Formula, Space group, Functional, Calculated band gap [eV]
monoclinic La₆Sb₃As₂Te, C2/m, r2SCAN+rVV10, 0.00